First-principles data

α-cristobalite SiO2(101) surface with 4.9 NH2/nm², reaction N-H* + ZrCl4 → N-ZrCl3* + HCl (first ligand exchange), lateral cell size 1.63 nm² / HSE06-D3(BJ)//r²SCAN+rVV10 (remark: the surface is metastable, as it has a lower form) / calculated energy gap of the unreacted thin slab including surface states: 6.05 eV / highest occupied orbital energy E_HOMO of the unreacted slab (vacuum level at zero): -6.70 eV / energy of the slab's lowest unoccupied state relative to the vacuum level before reaction: -0.64 eV / calculated HOMO–LUMO gap of the thin slab at the TS (including surface states): 4.93 eV / calculated electronic gap of the thin slab model with its surface states following the reaction and release of any volatile product: 5.35 eV / highest occupied level of the slab relative to the vacuum level after the reaction and removal of any gaseous product: -7.62 eV
Si(100)-(2×1), with one Cl on each dimer atom, etch step (*Si)2(*SiCl)SiCl + H2O(g) + H2O(g) → (*Si)2(*SiCl)Si(OH) + HCl(g) + H2O(g) (H2O replacing Cl, with a second H2O as the proton's relay), 1.18 nm² cell / HSE06-D3(BJ)//r²SCAN+rVV10 (remark: its k-points omit Γ, so the gap may be too wide) / calculated E_gap (thin slab, incl. surface states, before reaction): 1.95 eV / slab valence band maximum (VBM) including surface states, relative to vacuum, before reaction: -6.55 eV / slab LUMO energy vs. vacuum before the reaction step: -4.60 eV / calculated gap between the highest occupied and lowest unoccupied levels of the thin slab, surface states included, after the step and loss of any gaseous product: 1.95 eV / highest occupied energy level of the slab relative to vacuum after the reaction step and removal of any gaseous product: -6.42 eV / lowest unoccupied energy level of the slab relative to vacuum after the reaction step and removal of any gaseous product: -4.47 eV